Q: What does MS-PBEl give for HfO4W (space group #109)?
A: The density of electronic states g(E) within roughly 0.4 eV on either side of the Fermi level is 0.368 states/eV per atom.

Q: What does r²SCAN give for neutral antisite Ge on the Sn sublattice in ordered Sn0.125Ge0.875 (space group #12) (periodic cell with 32 atoms)?
A: The density of electronic states g(E) within roughly 0.4 eV on either side of the Fermi level is 0.034 states/eV per atom.

Task: estimate the HISS result for a neutral vacancy on the C sublattice in CMn2Sc2Si2 (space group #139) (periodic cell with 35 atoms).
Answer: density of electronic states g(E) within roughly 0.4 eV on either side of the Fermi level 0.270 states/eV per atom, near-E_F spin polarization 29.15 %, net spin magnetisation per cell 39.88 μB and maximum site-projected spin moment 3.338 μB

Task: estimate the OFR2 result for AuCMn2 (space group #166).
Answer: density of electronic states g(E) within roughly 0.4 eV on either side of the Fermi level 0.471 states/eV per atom, near-E_F spin polarization -40.86 % and maximum site-projected spin moment 2.800 μB

Q: What does GGA-PBEsol give for BGe2Ru2Sr (space group #123)?
A: The density of electronic states g(E) within roughly 0.4 eV on either side of the Fermi level is 0.395 states/eV per atom.

Q: What does GGA-PBEsol give for a substitutional Li impurity at the Al site (site 1 of 3) in Al2Ti (space group #65) (on 1 of 24 sublattice sites)?
A: The density of electronic states g(E) within roughly 0.4 eV on either side of the Fermi level is 0.522 states/eV per atom.

Q: What does HISS give for a substitutional Ti impurity at the Nb site (site 1 of 3) in CGa6Nb10 (space group #162) (on 1 of 30 sublattice sites)?
A: The density of electronic states g(E) within roughly 0.4 eV on either side of the Fermi level is 0.422 states/eV per atom.

Q: What does r²SCAN give for a substitutional Ru impurity at the Hf site in HfSiW (space group #62) (on 1 of 8 sublattice sites)?
A: The density of electronic states g(E) within roughly 0.4 eV on either side of the Fermi level is 0.399 states/eV per atom.